According to r²SCAN, Th3Au3Pb4 [I-43d] has a bulk modulus B of 92 GPa.
According to r²SCAN, ordered Hf0.5Zr0.5I4 [C2] has a bulk modulus B of 6 GPa.
According to r²SCAN, Ti4W8Au3 [I4mm] has a bulk modulus B of 213 GPa.
According to r²SCAN+U, Mo32O47 [C2] has a bulk modulus B of 189 GPa.
According to r²SCAN, Cu2SiSe3 [Cc] has a bulk modulus B of 70 GPa.
According to r²SCAN+U, GeV2O6 [P42/mnm] has a bulk modulus B of 262 GPa.
At the r²SCAN level, SrSc3InO2 [P4/nmm] shows a bulk modulus B of 63 GPa.
According to GGA-PBEsol, La2TiTa3N8 [Cm] has a bulk modulus B of 235 GPa.
At the r²SCAN+rVV10 level, Ag3InF6 [R3] shows a bulk modulus B of 65 GPa.
At the r²SCAN level, NdErNi [Cmcm] shows a bulk modulus B of 52 GPa.
According to r²SCAN, TlSrO2 [R-3m] has a bulk modulus B of 92 GPa.
At the r²SCAN level, TiB3O6 [P63cm] shows a bulk modulus B of 41 GPa.
At the r²SCAN level, Co2MoAl [Fm-3m] shows a bulk modulus B of 218 GPa.
At the r²SCAN level, Ni8Al15SiO32 [Cmm2] shows a bulk modulus B of 226 GPa.
At the r²SCAN level, YSiO3F [P-62c] shows a bulk modulus B of 138 GPa.
According to r²SCAN+rVV10, Pb2Bi2Te5 [P-3m1] has a bulk modulus B of 30 GPa.